Relaxed structures from a DFT study of one impact of a neutral 75 eV Ar atom on Si(100)-(2×1), with one Br on each dimer atom; incident along the normal, aimed at a point 0.1 Å from the highest Si atom, on a line that passes 0.77 Å from Br 2.1 Å above the top and 0.10 Å from Si at the top

They can include metastable forms, forms that only their symmetry keeps from distorting, and reference structures, such as a clean host or a free molecule. Many lattices were held, and may come from another functional. Learned potentials proposed many of the starting structures, and made any amorphous part.

A slab after an impact (14 Br, 32 H and 143 Si atoms, net moment 2 μB), relaxed in r2SCAN with the first 64 atoms held:
189
Lattice="10.8715 10.8715 0 -10.8715 10.8715 0 0 0 27.7" pbc="T T F"
H 0.806 0.806 2.004
H 1.912 1.912 2.004
H -1.914 3.522 2
H 3.524 3.524 2.004
H -0.804 4.632 2
H 4.63 4.63 2.004
H -4.63 6.241 2.004
H 0.804 6.24 2
H 6.242 6.242 2.004
H -3.524 7.348 2.004
H 1.914 7.349 2
H 7.348 7.348 2.004
H -7.35 8.958 2
H -1.912 8.959 2.004
H 3.522 8.958 2
H 8.959 8.959 2.004
H -6.24 10.067 2
H -0.806 10.066 2.004
H 4.632 10.067 2
H 10.066 10.066 2.004
H -4.632 11.676 2
H 0.806 11.677 2.004
H 6.24 11.676 2
H -3.522 12.785 2
H 1.912 12.784 2.004
H 7.349 12.785 2
H -1.914 14.394 2
H 3.524 14.395 2.004
H -0.804 15.503 2
H 4.63 15.502 2.004
H 0.804 17.111 2
H 1.914 18.221 2
Si 0 0 2.927
Si -2.718 2.718 2.927
Si 2.718 2.718 2.927
Si -5.436 5.436 2.927
Si 0 5.436 2.927
Si 5.436 5.436 2.927
Si -8.154 8.154 2.927
Si -2.718 8.154 2.927
Si 2.718 8.154 2.927
Si 8.154 8.154 2.927
Si -5.436 10.872 2.927
Si 0 10.872 2.927
Si 5.436 10.872 2.927
Si -2.718 13.589 2.927
Si 2.718 13.589 2.927
Si 0 16.307 2.927
Si -1.359 1.359 4.286
Si -4.077 4.077 4.286
Si 1.359 4.077 4.286
Si -6.795 6.795 4.286
Si -1.359 6.795 4.286
Si 4.077 6.795 4.286
Si -9.513 9.513 4.286
Si -4.077 9.513 4.286
Si 1.359 9.513 4.286
Si 6.795 9.513 4.286
Si -6.795 12.231 4.286
Si -1.359 12.231 4.286
Si 4.077 12.231 4.286
Si -4.077 14.948 4.286
Si 1.359 14.948 4.286
Si -1.359 17.666 4.286
Si -2.65 5.326 5.537
Si 0.019 2.689 5.642
Si 2.711 5.45 5.641
Si 0.013 8.164 5.601
Si 2.703 10.89 5.622
Si 8.158 10.859 5.649
Si -5.451 13.604 5.633
Si 5.434 13.588 5.623
Si -2.738 16.339 5.615
Si -5.41 8.152 5.671
Si 5.418 8.17 5.653
Si -8.131 10.849 5.652
Si -2.762 10.896 5.666
Si -0.021 13.616 5.653
Si 2.709 16.318 5.661
Si 0.038 19.015 5.663
Si -4.021 6.603 6.831
Si -1.304 9.56 6.943
Si -1.364 4.034 6.98
Si 4.07 4.092 6.996
Si 1.335 6.825 6.979
Si 6.79 6.805 6.996
Si 4.032 9.543 6.992
Si -9.495 12.201 7
Si 1.361 12.246 6.98
Si 6.754 12.213 6.974
Si -4.109 12.298 7.05
Si 4.07 14.924 6.976
Si -1.372 15.038 6.981
Si -1.335 20.367 7.001
Si -6.769 9.549 7.093
Si 1.434 17.716 7.089
Si -2.325 7.767 7.997
Si 2.633 2.802 8.334
Si -0.045 5.459 8.301
Si 2.641 8.221 8.347
Si 2.721 13.583 8.349
Si 8.121 13.55 8.31
Si -2.767 13.734 8.339
Si 5.468 16.229 8.32
Si 5.424 5.453 8.354
Si -10.823 10.822 8.367
Si 0.012 10.905 8.352
Si 5.369 10.905 8.361
Si -5.662 11.187 8.444
Si -0.021 16.383 8.375
Si -2.707 19.016 8.354
Si -8.018 8.164 8.545
Br -4.245 8.559 8.942
Si -1.271 12.453 9.55
Si 1.279 4.142 9.624
Si 4.026 6.841 9.611
Si 6.765 9.523 9.623
Si 9.502 12.211 9.61
Si 1.383 15.007 9.631
Si 6.768 14.866 9.713
Si -1.332 6.726 9.79
Si -9.492 9.517 9.842
Si 1.292 9.546 9.79
Si 4.016 12.236 9.8
Si -4.126 15.011 9.815
Si -1.383 17.701 9.813
Si -6.57 6.714 9.86
Si -6.99 12.455 9.851
Si -4.489 10.38 10.319
Si -0.144 2.828 10.92
Si 2.619 5.528 10.931
Si 5.39 8.179 10.945
Si 8.12 10.887 10.942
Si -2.556 11.265 10.996
Si 0.043 13.69 10.975
Si 2.72 16.31 10.98
Si -2.944 5.528 11.051
Si -0.144 8.25 11.157
Si 2.633 10.897 11.201
Si -8.236 10.971 11.222
Si 5.372 13.6 11.18
Si -5.512 13.697 11.231
Si -2.754 16.349 11.21
Si -0.029 19.056 11.213
Si -4.862 6.938 11.645
Si -4.35 9.156 12.334
Si 1.169 1.548 12.389
Si -1.487 4.133 12.395
Si 3.889 4.237 12.423
Si 1.311 6.836 12.402
Si -1.787 9.533 12.351
Si 4.084 9.479 12.411
Si 6.806 12.184 12.404
Si -1.323 14.918 12.444
Si 1.41 17.636 12.437
Si 6.67 6.893 12.452
Si 9.404 9.616 12.451
Si 1.134 12.234 12.477
Si 3.907 14.954 12.489
Si -4.154 12.259 12.557
Si -6.871 9.802 12.761
Si 4.814 16.917 13.431
Si -0.574 0.589 13.614
Si 2.051 3.352 13.575
Si 0.346 5.045 13.579
Si 4.836 5.996 13.634
Si 3.135 7.709 13.623
Si -7.704 7.766 13.641
Si 7.591 8.699 13.64
Si 5.879 10.4 13.613
Si -0.755 11.27 13.611
Si 8.566 13.149 13.619
Si 0.474 15.837 13.646
Si -2.296 13.14 13.664
Si 2.093 14.039 13.683
Si -5.106 10.599 14.067
Br -4.742 5.93 15.224
Br -0.254 5.662 15.642
Br 0.093 0.144 15.692
Br 5.253 5.37 15.73
Br 2.644 8.224 15.729
Br -0.199 10.749 15.712
Br 5.336 10.94 15.699
Br 8.078 13.594 15.743
Br -0.068 16.404 15.726
Br 8.072 8.208 15.755
Br -2.722 13.663 15.794
Br 2.643 13.651 15.806
Br 2.778 18.949 15.823
